When the carbon interstitial (C_i) in the vicinity of the Al2O3–4H-SiC(0001) interface (0.6 Å inside the a-Al2O3 layer from interface 2, the (000-1) C face of 4H-SiC, (1 C, 1 O) bonding in the +2 charge state, (1 Al, 1 C, 1 O) in the -4 charge state) is calculated with HSE06 (remark: one site in one model; includes a wider rearrangement of the stack; not converged with the cell's size; this method missed its lab check), the trap energy ET − EV for the 0/-4 transition, with EV of 4H-SiC is 1.96 eV, the EC − E(0/-4) for 4H-SiC is 1.17 eV, the ε(0/-4) − E_VBM, a-Al2O3 is 4.35 eV and the trap depth below the conduction band of amorphous Al2O3, 0/-4 transition is 1.09 eV.
We ran TASK on C on Si's site near the interface of nitrided SiO2 on the polar faces of 4H-SiC (0.9 Å into the amorphous SiO2 from interface 2, the C face, (000-1), of 4H-SiC against nitrided SiO2, at a site bonded to 1 C + 3 O) (remark: one site in one model; one charge is only metastable; includes a wider rearrangement of the stack; not converged with the cell's size; the same calculation in HSE06 missed its lab check) and found that its trap energy ET − EV for the +2/0 transition, with EV of 4H-SiC is -1.05 eV.